## single germanium vacancy near the boundary between SiO₂ and (110) Si₀.₇₅Ge₀.₂₅ pseudomorphically strained to silicon, 4.8 Å into the Si0.75Ge0.25 from interface 1, at a site bonded to 1 Ge + 3 Si, Fermi level at the VBM of Si0.75Ge0.25, against Ge
DFT-HSE06 results
remark: one site in one model; the defect moves or rebonds away from this site; its rebonding leaves an atom further out short of a bond; not converged with the cell's size; not checked against measurements
formation energy of the defect with charge q = -3: 5.61 eV
formation energy of the defect with charge q = -4: 6.79 eV

## gallium zinc oxide (amorphous, 2 Ga per 1 Zn), O atom (neighbours Ga at 1.84 Å (which has 4 O), Ga at 1.85 Å (4 O), Ga at 2.14 Å (3 O); 3.83 Å from the defect) at an O vacancy holding one H (charge 0; as H on metal; the missing O was bonded to 2 Ga and 1 Zn; nearest metals Ga at 1.8 Å, Zn at 2.0 Å, Ga at 2.4 Å, Ga at 2.6 Å and Zn at 3.2 Å)
LAK on r2SCAN geometries results
remark: a learned potential made the glass; it may ionize in a larger cell; this form is never the stable one in HSE06
s-orbital spin population in the atom's PAW sphere: 0.011 electrons
p component of the local spin magnetization in the PAW sphere: 0.041 electrons